{"formula": "Sr/Nb co-doped tetragonal HfO₂ (P42/nmc) with 6.25% Sr and 12.5% Nb on the cation sites", "case": "zero stress, one Hf₂₆Nb₄Sr₂O₆₄ special quasirandom structure (SQS)", "xc": "r²SCAN+rVV10", "remark": "the tetragonal cell is distorted, and is tetragonal only on average", "mean BEC of Nb [e]": 6.15, "mean BEC of Hf [e]": 5.26, "mean BEC of Sr [e]": 2.59, "mean BEC of O [e]": -2.60}